First-principles data

Within r²SCAN+rVV10, substitutional cobalt on the platinum site (Co_Pt) (next to 4 Pt and 8 W) in orthorhombic PtW (Amm2) (1/18 substitution) is found to have a D(E) averaged from about 0.4 eV below to about 0.4 eV above E_F of 0.572 states/eV per atom.